First-principles data

BrCl$_2$Fe [No. 12] by r²SCAN+U+rVV10 → net magnetization 0.00 μ_B/atom
H$_3$InO$_3$ [No. 161] by DFT-HSE06 → theoretical direct gap E$_g$^dir 4.70 eV [expt.: H3InO3 (Im-3): band gap = 5.17 eV]